Simulation summary

According to DFT (PBEsol), the (11-20) surface of LaNiO6I [#149] (slab thickness = 5.2 Å) has an E_surf of 0.72 J m-2. According to DFT (PBEsol), the (010) surface of La3AuAg3 [#44] (slab thickness = 9.4 Å) has an E_surf of 1.06 J m-2. According to r2SCAN meta-GGA, the (10-11) surface of PdAu2 [#166] (slab thickness = 6.1 Å) has an E_surf of 1.36 J m-2. At the HSE06 hybrid DFT level, the (001) surface of ScAgSe2 [P212121] (6.5 Å film) shows an E_surf of 0.35 J m-2. According to HSE06 hybrid DFT, the (100) surface of ordered Hf0.5Ti0.5C [#59] (slab thickness = 9.5 Å) (remark: doubtful: it includes the strain energy of another functional's geometry) has an E_surf of 3.84 J m-2. According to HSE06 hybrid DFT, the (001) surface of BaPdGe [P213] (6.7 Å film) (remark: doubtful: it includes the strain energy of another functional's geometry) has an E_surf of 0.83 J m-2. At the PBEsol+D3 level, the (100) surface of TlSe-type In0.5Ga0.5Se [#140] (slab thickness = 12.2 Å) (remark: doubtful: it includes the strain energy of another functional's geometry) shows an E_surf of 0.34 J m-2. According to HSE06 hybrid DFT, the (11-20) surface of YPt2Ge [#194] (slab thickness = 10.8 Å) (remark: doubtful: it includes the strain energy of another functional's geometry) has an E_surf of 1.40 J m-2. According to DFT (PBEsol), the (100) surface of Al2BP2As [#119] (slab thickness = 7.3 Å) has an E_surf of 0.84 J m-2. At the AM05 level, the (100) surface of SrLa2Sn2 [#127] (slab thickness = 9.0 Å) shows an E_surf of 1.02 J m-2. According to GAM, the (001) surface of ordered Ga0.5Al0.5P [#11] (slab thickness = 6.4 Å) (remark: doubtful: it includes the strain energy of another functional's geometry) has an E_surf of 0.44 J m-2. At the HSE06 hybrid DFT level, the (110) surface of NiBiO4 [I41md] (9.5 Å film) (remark: doubtful: it includes the strain energy of another functional's geometry) shows an E_surf of 0.76 J m-2.